Computed values

Task: estimate the DFT (PBE) result for a sheet of WHfTe4.
Answer: mean distance to the closest neighbouring atom 2.792 Å, height difference Δz between the highest and lowest atoms 4.185 Å, cell length a 3.523 Å, b lattice parameter 6.750 Å and mean bond length between the Hf site and its 8 nearest neighbours 2.959 Å

Q: What does DFT (PBE) give for trigonal PbSi3C4 [P3m1, trigonal] (ε = +1.5% along [11-20], all other strain components zero)?
A: The mean distance to the closest neighbouring atom is 1.928 Å, the shortest Pb–neighbor distance in the first coordination shell is 2.156 Å and the d_max from Pb to its first coordination shell is 2.327 Å.

Q: What does DFT (PBEsol) give for tetragonal TiAu2 [I4/mmm, tetragonal] (+1.6% biaxial strain in (001), no Poisson relaxation)?
A: The mean distance to the closest neighbouring atom is 2.807 Å, the shortest Ti–neighbor distance in the first coordination shell is 2.823 Å and the d_max from Ti to its first coordination shell is 2.829 Å.

Task: estimate the DFT (PBEsol) result for orthorhombic MgSiN2 [Pna21] (+3% uniaxial strain along [100], other dimensions held).
Answer: mean distance to the closest neighbouring atom 1.840 Å, shortest N–neighbor distance in the first coordination shell 1.745 Å and d_max from N to its first coordination shell 1.787 Å

Task: estimate the DFT (r2SCAN) result for tetragonal Sc3GaN4 [P4/mmm, tetragonal] (shear strain of +2.4% between the [100] and [001] directions).
Answer: mean distance to the closest neighbouring atom 2.167 Å, shortest Ga–neighbor distance in the first coordination shell 2.151 Å and d_max from Ga to its first coordination shell 2.228 Å

Task: estimate the DFT (PBE) result for tetragonal NaCa2V3O10 [P4/mmm, tetragonal] (lattice parameters set to NaCa2Nb3O10 values).
Answer: mean distance to the closest neighbouring atom 2.021 Å and average distance from the V site to its first coordination shell 1.918 Å

Task: estimate the DFT (PBE) result for tetragonal Co2NiSi6 [I4/mmm, tetragonal] (+2% biaxial strain in (100), no Poisson relaxation).
Answer: mean distance to the closest neighbouring atom 2.339 Å, shortest Ni–neighbor distance in the first coordination shell 2.373 Å and d_max from Ni to its first coordination shell 2.386 Å

Task: estimate the DFT (r2SCAN) result for tetragonal PbZnSSe [P4/mmm, tetragonal] (lattice parameters set to PbCdSSe values).
Answer: mean distance to the closest neighbouring atom 2.878 Å and mean bond length between the Zn site and its 6 nearest neighbours 2.926 Å

Task: estimate the DFT (PBE) result for LuBi2O4Br [P4/mmm] (on the lattice of NdBi2O4Br).
Answer: mean distance to the closest neighbouring atom 2.455 Å and mean bond length between the Lu site and its 8 nearest neighbours 2.390 Å

Task: estimate the PBE+D3(BJ) result for WZrTe4 [P21/m] (on the lattice of WMoTe4).
Answer: mean distance to the closest neighbouring atom 2.774 Å and mean bond length between the Zr site and its 8 nearest neighbours 3.002 Å

Q: What does DFT (r2SCAN) give for a nanosheet of CdI2?
A: The mean distance to the closest neighbouring atom is 3.015 Å, the height difference Δz between the highest and lowest atoms is 3.434 Å, the cell length a is 4.291 Å and the mean bond length between the I site and its 3 nearest neighbours is 3.015 Å.

Q: What does rVV10 give for orthorhombic ScB3N4 [Imm2, orthorhombic] (lattice parameters set to AlB3N4 values)?
A: The mean distance to the closest neighbouring atom is 1.496 Å and the mean bond length between the Sc site and its 3 nearest neighbours is 1.763 Å.